{"compound": "W2V2SSe7", "space_group": "P3m1", "system": "on the lattice of W2Mo2SSe7", "method": "r2SCAN+rVV10", "density of states within about 0.4 eV of the Fermi energy [states/eV per atom]": 0.195, "spin polarization around the Fermi energy [%]": -25.72, "maximum site-projected spin moment [μB]": 1.071}
{"compound": "Sr2Rh3Mg", "space_group": "R-3m, No. 166", "method": "BEEF-vdW", "remark": "doubtful: the average over energy may be far from the value at the Fermi level itself, and can even change the other way", "density of states within about 0.4 eV of the Fermi energy [states/eV per atom]": 0.972}
{"compound": "Nb4Rh4Sn3Sb", "space_group": "P-43m, No. 215", "system": "+1% (111) biaxial strain, out-of-plane dimension fixed", "method": "optB88-vdW", "density of states within about 0.4 eV of the Fermi energy [states/eV per atom]": 0.937}
{"compound": "YLuH4", "space_group": "P4/mmm", "system": "1 + 1 superlattice", "method": "HISS+SOC", "density of states within about 0.4 eV of the Fermi energy [states/eV per atom]": 0.169}
{"compound": "MnPt", "space_group": "Pmma, No. 51", "method": "DFT-HSE06", "density of states within about 0.4 eV of the Fermi energy [states/eV per atom]": 0.273, "maximum site-projected spin moment [μB]": 4.409, "measured": "MnPt (tetragonal, P4/mmm): ordered moment 4.3 μB (for Mn, 290 K)"}
{"compound": "Cu3InGa2Te6", "space_group": "Cm, No. 8", "method": "DFT-r2SCAN", "density of states within about 0.4 eV of the Fermi energy [states/eV per atom]": 0.155, "GH [GPa]": 21.30, "Hill Young's modulus EH [GPa]": 56.02, "largest normal-mode wavenumber at the simulation cell's Brillouin-zone center [1/cm]": 229.4, "ΔE_mix vs. R3m CuGaTe2 and R3m CuInTe2 [meV atom⁻¹]": 0.225, "ν_VRH": 0.315}
{"compound": "Mg3Y6Cu2Ni", "space_group": "Cmmm", "method": "DFT-r2SCAN", "density of states within about 0.4 eV of the Fermi energy [states/eV per atom]": 0.703, "largest normal-mode wavenumber at the simulation cell's Brillouin-zone center [1/cm]": 222.3, "ΔE_mix vs. P4/mmm MgY2Cu and P4/mmm MgY2Ni [meV atom⁻¹]": -4.131}
{"compound": "TaPtS3Se", "space_group": "Pm, No. 6", "method": "rVV10", "density of states within about 0.4 eV of the Fermi energy [states/eV per atom]": 0.402, "largest normal-mode wavenumber at the simulation cell's Brillouin-zone center [1/cm]": 379.5}
{"compound": "TiGe3Te8", "space_group": "P2, No. 3", "method": "r2SCAN+SOC", "density of states within about 0.4 eV of the Fermi energy [states/eV per atom]": 0.449}
{"compound": "Cu4SiGeTe6", "space_group": "Cm", "method": "DFT (LDA)", "density of states within about 0.4 eV of the Fermi energy [states/eV per atom]": 0.234}
{"compound": "TaNbMoMn", "space_group": "Imm2, No. 44", "method": "DFT-PBEsol", "density of states within about 0.4 eV of the Fermi energy [states/eV per atom]": 0.652}
{"compound": "Sn2SiGe4C", "space_group": "Cm, No. 8", "method": "DFT-HSE06", "density of states within about 0.4 eV of the Fermi energy [states/eV per atom]": 0.085}